| crystal | space group | case | functional | remark | magnetic moment [μB/atom] |
|---|---|---|---|---|---|
| Ag2MnCr2S6(110) | C2/m, monoclinic | thickness t = 10.1 Å | WC | - | 0.8 |
| MnAlSi(001) | P4/nmm, tetragonal | thickness t = 11.4 Å | r2SCAN | - | 0.7 |
| VPtS4 | C2/m, monoclinic | - | rVV10 | - | 0.2 |
| CaCo4As2(001) | P4_2/mnm, tetragonal | thickness t = 9.0 Å | PBEsol | - | 0.5 |
| CrPd3Cu3(0001) | P6_3/m, hexagonal | thickness t = 11.0 Å | r2SCAN | not the ground state | 0.6 |
| Co3Zn | P-6m2 | - | r2SCAN | - | 1.3 |
| FeB4 | P6_3/mmc, hexagonal | - | LDA | - | 0.1 |
| CrTi2ZrN4 | R3m, rhombohedral | - | PBEsol | - | 0.3 |
| CrIr4 | - | film with its surfaces parallel to the (110) planes, parent-cubic {210} orientation, with a thickness of about 8 Å | SCAN+rVV10 | - | 0.4 |
| BaCo6As4(101) | I4/mmm, tetragonal | thickness t = 3.7 Å | r2SCAN | - | 0.8 |
| U2PtC2 | I4/mmm | - | r2SCAN+SOC | - | 0.6 |
| Fe2BiSbO8 | Immm | - | LDA | not the ground state | 0.7 |
| NiTa2F12 | P-1, triclinic | - | HSE06 | - | 0.1 |
| CaMnAsH(100) | P4/nmm, tetragonal | thickness t = 5.7 Å | r2SCAN | - | 1.0 |
| AgCo2NiF8 | - | (010) film, about 10 Å thick (on the ordered crystal's own axes), with Cl for the outermost F | r2SCAN | - | 0.8 |
| CsVSe2 | C2/c, monoclinic | - | PBEsol | - | 0.1 |
| Ta2MnFe(110) | P4/mmm, tetragonal | thickness t = 8.6 Å | rVV10 | - | 0.2 |
| MnAlTe4 | P2/m, monoclinic | - | rev-vdW-DF2+SOC | - | 0.5 |
| Hf4MnFe3 | P4/mmm | - | PBEsol+SOC | - | 0.0 |
| SrMnSb2 | P4/nmm | (101) surface, 12.2 Å film | LDA | not the ground state | 0.7 |
| lacunar spinel V4GeSe8(001) | F-43m, cubic | thickness t = 15.1 Å | BLYP | - | 0.3 |
| ZnCuMo2O8 | P-1, triclinic | - | r2SCAN | - | 0.1 |
| Co3Ni2Ag(11-20) | P-6m2, hexagonal | thickness t = 6.4 Å | PBEsol | - | 1.1 |
| Ni8Sb(100) | I4/mmm, tetragonal | thickness t = 11.3 Å | GAM | - | 0.3 |